pristine TiN(100), reaction Mo(CO)6 → Mo(CO)5* + CO* at a full inhibitor layer of bis(dimethylamino)dimethylsilane (bound by SiMe2(NMe2)2 → SiC4H12N* + C2H6N*; 1.1 per nm²), less one molecule per cell,, 1.78 nm² surface unit cell, gas-phase pressure of 10 Pa by transition-state theory on rev-vdW-DF2//r2SCAN+rVV10 (remark: not checked against measurements; from a constrained structure, not a true saddle; its electronic state is in doubt; with estimated vibrations) → Arrhenius activation energy for reaction from the adsorbed state (250 °C) 0.24 eV, decadic logarithm of the rate coefficient in s⁻¹ for reaction out of the adsorbed state at 250 °C 10.8, log10(k_rev/s⁻¹) at 250 °C 6.4, log10 of the site-normalised forward rate (s⁻¹) at 250 °C, reverse step neglected 4.2
bare Ru(0001) surface, bis(cyclopentadienyl)dimethylhafnium adsorbed on a full inhibitor layer of butanal (bound by butanal → C4H7O* + ½ H2; 3.8 per nm²), 1.57 nm² surface unit cell, gas-phase pressure of 10 Pa by transition-state theory on rev-vdW-DF2//r2SCAN+rVV10 (remark: not checked against measurements; with estimated vibrations) → log10 θeq of the intact molecule at 250 °C, neglecting reactions -8.9
a-HfO2 with a surface OH coverage of 6.7 per nm², reaction O-H* + HfCp(NMe2)3 → O-Hf(C5H5)(NMe2)2* + HNMe2 (HfCp(NMe2)3 = (cyclopentadienyl)tris(dimethylamido)hafnium) at a full inhibitor layer of 1-hexyne (bound by BuCCH + OH* → C6H9* + H2O; 5.0 per nm²), less one molecule per cell,, 1.19 nm² surface unit cell by optB88-vdW//r2SCAN+rVV10 (remark: not checked against measurements; from a constrained structure, not a true saddle; one patch of a glass that a learned potential made) → saddle-point energy relative to the isolated reactants 2.58 eV, activation barrier from the adsorbed state 3.73 eV, shift of the transition-state energy by the inhibitor, inhibited less uninhibited surface, each at its best site 4.32 eV
bare W(110), (cyclopentadienyl)tris(dimethylamido)zirconium adsorbed on a full inhibitor layer of (dimethylamino)trimethylsilane (bound by SiMe3(NMe2) → SiC5H14N* + ½ H2; 2.0 per nm²), less one molecule per cell,, 1.48 nm² cell by transition-state theory on rev-vdW-DF2//r2SCAN+rVV10 (remark: not checked against measurements; with estimated vibrations) → activation energy for molecular desorption from the Arrhenius equation at 250 °C 1.86 eV, decadic logarithm of the molecular desorption rate constant in s⁻¹ at 150 °C 1.9, decadic logarithm of the molecular desorption rate constant in s⁻¹ at 250 °C 6.2, decadic logarithm of the molecular desorption rate constant in s⁻¹ at 350 °C 9.1
methylated amorphous SiO2 (a model of SiOCH), with 2.8 Si-CH3 and 1.4 OH per nm², reaction O-H* + Cu(dmap)2 → O-Cu(dmap)* + Hdmap (Cu(dmap)2 = bis(1-dimethylamino-2-propoxo)copper), 1.45 nm² cell, gas at 10 Pa by transition-state theory on r2SCAN+rVV10 (remark: this method missed its lab check on sticking probabilities; one patch of a glass that a learned potential made; the slab may have a lower form) → Arrhenius activation energy for reaction from the adsorbed state (250 °C) 0.46 eV, log10 of the prefactor of the reaction from the adsorbed state in s⁻¹ at 250 °C 12.7, decadic logarithm of the rate coefficient in s⁻¹ for reaction out of the adsorbed state at 250 °C 8.2, log10(k_rev/s⁻¹) at 250 °C 11.5, log10 of the reaction probability at 250 °C -0.7
bare Cu(111) surface, reaction [CHO2]* + Ru(tmm)(CO)3 → [CHO2]Ru(tmm)(CO)2* + CO (Ru(tmm)(CO)3 = tricarbonyl(trimethylenemethane)ruthenium) at a full inhibitor layer of HCOOH (bound by HCOOH → CHO2* + ½ H2; 6.7 per nm²), 1.48 nm² surface unit cell, gas-phase pressure of 10 Pa by transition-state theory on rev-vdW-DF2//r2SCAN+rVV10 (remark: not checked against measurements; with estimated vibrations) → Arrhenius desorption energy E_des of the gaseous product, T = 250 °C 0.19 eV, log10 of the desorption rate constant of the gaseous product in s⁻¹ at 250 °C 12.7
bare Mo(110) surface, MoCl5 adsorbed on a full inhibitor layer of pinacolborane (bound by HBpin → BC6H12O2* + ½ H2; 2.6 per nm²), 1.54 nm² surface unit cell by transition-state theory on r2SCAN+rVV10 (remark: not checked against measurements; each molecule is taken to wait as the bound ion; the adsorbed precursor is ionized, so this holds only at about one per cell; with estimated vibrations) → decadic logarithm of the molecular desorption rate constant in s⁻¹ at 250 °C -3.9, decadic logarithm of the molecular desorption rate constant in s⁻¹ at 400 °C 0.7, decadic logarithm of the molecular desorption rate constant in s⁻¹ at 550 °C 3.7
Si0.5Ge0.5(100), with OH on each dimer's Si and H on its Ge, on alternate sides of the row, reaction O-H* + MoF6 → O-MoF5* + HF, 1.22 nm² cell by HSE06-D3(BJ)//r2SCAN+rVV10 (remark: r2SCAN+rVV10 missed its lab check on barriers; an electron probably moves on adsorption; its electronic state is in doubt; one random arrangement of the alloy) → activation barrier from the adsorbed state 0.69 eV